DFT results

[r2SCAN] non-crystalline In-Ga oxide of metal composition In:Ga = 1:5, O atom (bonded to 1 In and 2 Ga; 3.53 Å from the defect) at interstitial H (charge -1; as a hydroxyl; nearest metals Ga at 2.3 Å, Ga at 2.7 Å, Ga at 2.7 Å, Ga at 2.7 Å and In at 2.8 Å) (remark: such values missed their lab check; a learned potential made the glass; metals trap two of the electrons, and in HSE06 such forms are almost never as stable as charge +1; includes a lasting rearrangement of the glass): C_Q(¹⁷O) = 5.74 MHz, quadrupolar asymmetry parameter ηQ = 0.44
[r²SCAN with semicore states] amorphous oxide with a metal composition of In:Ga:Zn = 1:4:1, O atom (bonded to 2 Ga at 1.83 to 1.88 Å), defect-free quenched configuration #7 (remark: such values missed their lab check; a learned potential made the glass): C_Q(¹⁷O) = 6.36 MHz
[LAK on r²SCAN geometries] non-crystalline Ga-Zn oxide of metal composition Ga:Zn = 5:1, O atom (bonded to 2 Ga and 1 Zn at 1.80 to 1.99 Å), defect-free quenched configuration #3 (remark: such values missed their lab check; a learned potential made the glass): C_Q(¹⁷O) = 4.51 MHz
[HSE06 on r²SCAN geometries] non-crystalline Ga-Zn oxide of metal composition Ga:Zn = 2:1, O atom (bonded to 3 Ga; 3.67 Å from the defect) at an O vacancy (charge +2; the missing O was bonded to 3 Ga; nearest metals Ga at 1.7 Å, Ga at 1.9 Å, Ga at 2.5 Å, Ga at 3.3 Å and Zn at 3.3 Å) (remark: such values missed their lab check; a learned potential made the glass; includes a lasting rearrangement of the glass): C_Q(¹⁷O) = 3.94 MHz
[r2SCAN] non-crystalline In-Ga oxide of metal composition In:Ga = 1:2, O atom (bonded to 1 In and 2 Ga; 2.94 Å from the defect) at an O vacancy holding one H (charge +1; as H on metal; the missing O was bonded to 1 In and 2 Ga; nearest metals Ga at 1.9 Å, In at 2.3 Å, Ga at 2.5 Å, Ga at 2.8 Å and Ga at 3.5 Å) (remark: such values missed their lab check; a learned potential made the glass): C_Q(¹⁷O) = 5.21 MHz, quadrupolar asymmetry parameter ηQ = 0.08